DFT results

crystal & space group & method & result \\
\hline
ScOsO$_4$ & P2$_1$2$_1$2 & hybrid DFT (HSE06) & average altermagnetic spin splitting (HSE06) 0.054 eV \\
FeTa$_3$O$_6$F$_6$ & P$\bar{1}$ & DFT (r2SCAN) & magnetization M 0.00 μB/atom \\
CrFeGe & Pmmn & DFT (r2SCAN) & heat of formation 0.10 eV/atom \\
YMnCoSi$_2$ & I$\bar{4}$m2 & DFT (r2SCAN) & mass per unit volume 5.59 g/cm³; atomization energy per atom 4.96 eV/atom; electronic density of states at the Fermi level N(E$_F$) 0.52 per eV per atom \\